Calculated properties

According to r²SCAN, monoclinic W2P3 (tungsten phosphide) [C2/m, #12] has a N(E) within ~0.2 eV of EF of 0.301 states/eV per atom.
According to HSE, tetragonal TaS2 (tantalum sulfide) [P42/mnm, #136] has a N(E) within ~0.2 eV of EF of 0.405 states/eV per atom.
According to revTPSS, cubic TiLaO3 [Pm-3m, #221] has a N(E) within ~0.2 eV of EF of 0.405 states/eV per atom.
At the GGA-PBEsol level, orthorhombic Ni2Co7 intermetallic [Immm, #71] (ε_biax = +2% in the (100) plane) shows a N(E) within ~0.2 eV of EF of 1.096 states/eV per atom, a spin polarization near the Fermi level of -72.17 %, a maximum site-projected spin moment of 1.730 Bohr magnetons, a strain energy Es of 12.01 meV per atom and a half-trace of the in-plane stress tensor (compression negative) of 8.945 GPa.